HSE06@PBE run on ZrSSe (P3m1), sheet, 2 layers (remark: doubtful) finished: ionization energy = 6.22 eV
PET-OMAD-S (machine-learned potential) run on orthorhombic Ti₂AlSi₃ (010) (Amm2, orthorhombic), 5.4 Å thin film finished: γ_surf = 2.19 J m-2